Calculated properties

We ran PBEsol ΔSCF on r²SCAN+rVV10 geometries on a Hf atom (bonded to 4 N) of gaseous tetrakis(ethylmethylamido)hafnium (Hf(NEtMe)4) (free gas-phase molecule) (remark: its lab check passed, but lacked some of these elements; less sure for a transition metal in a compound) and found that its core-level Hf 4f7/2 binding-energy shift (relative to Hf bonded to 4 Cl in gaseous HfCl4) is -4.03 eV. When a surface Hf atom (bonded to 6 O, and to N of the adsorbate; 3.3 Å below the adsorbate-free surface's top heavy atom) beside intact adsorbed N2H4 on amorphous HfO2 with 6.7 OH per nm² (coverage 0.84 per nm²) is calculated with r²SCAN ΔSCF on r²SCAN+rVV10 geometries (remark: its lab check passed, but had no case like this; one small patch, and a learned potential made the glass; less sure for a transition metal in a compound), the core-level Hf 4f7/2 binding-energy shift (relative to the substrate's own line) is 0.27 eV, the initial-state part of the Hf 4f7/2 shift (relative to the substrate's own line) is 0.18 eV and the final-state (screening) part of the Hf 4f7/2 shift (relative to the substrate's own line) is 0.09 eV. We ran PBEsol ΔSCF on r²SCAN+rVV10 geometries on a Hf atom (in C9H24HfN3; bonded to 3 N, and to Ge of the surface) of the adsorbed product of the step Ge-H* + Hf(NEtMe)4 → Ge-Hf(NEtMe)3* + HNEtMe on H/Ge(100)-(2×1) (1 ML, one H per dimer atom) (adsorbed at a surface density of 0.78 × 10¹⁴ per cm²) (remark: not checked against measurements; the product may have lower forms; less sure for a transition metal in a compound) and found that its core-level Hf 4f7/2 binding-energy shift (relative to Hf bonded to 4 N in gaseous Hf(NEtMe)4) is -0.16 eV. When a Hf atom (in C6H18HfN3; bonded to 3 N, and to O and 2 Ru of the surface) of the adsorbed product of the step Hf(NMe2)4 → Hf(NMe2)3* + NMe2* on Ru(0001)-p(2×2)-O (θ = 1/4, hcp sites) (adsorbed at a surface density of 0.99 × 10¹⁴ per cm²) is calculated with r²SCAN ΔSCF on r²SCAN+rVV10 geometries (remark: not checked against measurements; the product may have lower forms; less sure for a transition metal in a compound), the core-level Hf 4f7/2 binding-energy shift (relative to Hf bonded to 4 N in gaseous Hf(NMe2)4, after adding the adsorbate-free surface's work function) is 0.11 eV, the initial-state part of the Hf 4f7/2 shift (relative to Hf bonded to 4 N in gaseous Hf(NMe2)4, after adding the adsorbate-free surface's work function) is 2.28 eV and the final-state (screening) part of the Hf 4f7/2 shift (relative to Hf bonded to 4 N in gaseous Hf(NMe2)4, after adding the adsorbate-free surface's work function) is -2.17 eV. When a Hf atom (in Cl3H2HfO3Zr; bonded to 3 O, and to 2 O of the surface) of the adsorbed product of the step Hf-O-H* + ZrCl4 → Hf-O-ZrCl3* + HCl (earlier: HfCl4 binds at O-H and loses Cl as HCl, then H2O replaces the grafted group's Cl with OH, releasing HCl (three times)) on low-cristobalite SiO2 (101) facet terminated by single silanols at 4.9/nm² (adsorbed at a surface density of 0.61 × 10¹⁴ per cm²) is calculated with PBEsol ΔSCF on r²SCAN+rVV10 geometries (remark: not checked against measurements; the product may have lower forms; less sure for a transition metal in a compound), the core-level Hf 4f7/2 binding-energy shift (relative to Hf bonded to 4 Cl in gaseous HfCl4) is -1.16 eV. We ran r²SCAN ΔSCF on r²SCAN+rVV10 geometries on a Hf atom (bonded to 4 Cl, and to O of the surface) of intact adsorbed HfCl4 on OH/NH-terminated β-Si3N4(0001) with 6.0 OH nm⁻² and 6.0 NH nm⁻² (adsorbed at a surface density of 0.67 × 10¹⁴ per cm²) (remark: not checked against measurements; the surface is metastable, as it has a lower form; a bond of the surface opens; less sure for a transition metal in a compound) and found that its core-level Hf 4f7/2 binding-energy shift (relative to Hf bonded to 4 Cl in gaseous HfCl4) is -1.38 eV, its initial-state part of the Hf 4f7/2 shift (relative to Hf bonded to 4 Cl in gaseous HfCl4) is -0.42 eV and its final-state (screening) part of the Hf 4f7/2 shift (relative to Hf bonded to 4 Cl in gaseous HfCl4) is -0.96 eV. We ran RPBE ΔSCF on r²SCAN+rVV10 geometries on a Hf atom (in C6H18HfN3; bonded to 3 N, and to 3 Rh of the surface) of the adsorbed product of the step Hf(NMe2)4 → Hf(NMe2)3* + NMe2* on bare Rh(111) (coverage 1.01 per nm²) (remark: not checked against measurements; the product may have lower forms; less sure for a transition metal in a compound) and found that its core-level Hf 4f7/2 binding-energy shift (relative to Hf bonded to 4 N in gaseous Hf(NMe2)4, after adding the adsorbate-free surface's work function) is -0.16 eV. We ran r²SCAN ΔSCF on r²SCAN+rVV10 geometries on a Hf atom (bonded to 4 Cl, and to 2 F of the surface) of intact adsorbed HfCl4 on AlN(0001) with 0.75 F per top-layer Al atom (adsorbed at a surface density of 1.00 × 10¹⁴ per cm²) (remark: not checked against measurements; the slab has an unscreened polarization field; a bond of the surface opens; less sure for a transition metal in a compound) and found that its core-level Hf 4f7/2 binding-energy shift (relative to Hf bonded to 4 Cl in gaseous HfCl4) is -0.29 eV, its initial-state part of the Hf 4f7/2 shift (relative to Hf bonded to 4 Cl in gaseous HfCl4) is 0.73 eV and its final-state (screening) part of the Hf 4f7/2 shift (relative to Hf bonded to 4 Cl in gaseous HfCl4) is -1.02 eV. We ran r²SCAN ΔSCF on r²SCAN+rVV10 geometries on a Hf atom (in C10H9ClHf; bonded to 10 C and Cl, and to 3 Mo of the surface) of reacted HfCp2Cl2 (split into C10H9ClHf (on Mo), H (on Mo) and Cl (on Mo)) on bare Mo(110) (coverage 0.89 per nm²) (remark: not checked against measurements; other products may be lower; less sure for a transition metal in a compound) and found that its core-level Hf 4f7/2 binding-energy shift (relative to Hf bonded to 2 Cl and 10 C in gaseous HfCp2Cl2, after adding the adsorbate-free surface's work function) is -2.08 eV, its initial-state part of the Hf 4f7/2 shift (relative to Hf bonded to 2 Cl and 10 C in gaseous HfCp2Cl2, after adding the adsorbate-free surface's work function) is 0.52 eV and its final-state (screening) part of the Hf 4f7/2 shift (relative to Hf bonded to 2 Cl and 10 C in gaseous HfCp2Cl2, after adding the adsorbate-free surface's work function) is -2.60 eV. When a Hf atom (in Cl3Hf; bonded to 3 Cl, and to 2 O of the surface) of the adsorbed product of the step O-H* + HfCl4 → O-HfCl3* + HCl on hydroxylated bixbyite In2O3(111) substrate with 3.4 × 10¹⁴ bridging OH groups/cm² (adsorbed at a surface density of 0.56 × 10¹⁴ per cm²) is calculated with PBEsol ΔSCF on r²SCAN+rVV10 geometries (remark: not checked against measurements; the product may have lower forms; less sure for a transition metal in a compound), the core-level Hf 4f7/2 binding-energy shift (relative to Hf bonded to 4 Cl in gaseous HfCl4) is -3.05 eV. We ran PBEsol ΔSCF on r²SCAN+rVV10 geometries on a Hf atom (in Cl3Hf; bonded to 3 Cl, and to 3 O of the surface) of the adsorbed product of the step HfCl4 → HfCl3* + Cl* on bare α-Al2O3(0001) (coverage 0.73 per nm²) (remark: not checked against measurements; the product may have lower forms; less sure for a transition metal in a compound) and found that its core-level Hf 4f7/2 binding-energy shift (relative to Hf bonded to 4 Cl in gaseous HfCl4) is -1.88 eV.